Computed values

[hybrid DFT (HSE06)] rhombohedral Fe2BiTiO6 (R3): maximum spin magnetic moment on a single atom = 3.996 Bohr magnetons
[PBE+U] monoclinic Al3FeO6 (Pc): maximum spin magnetic moment on a single atom = 4.280 Bohr magnetons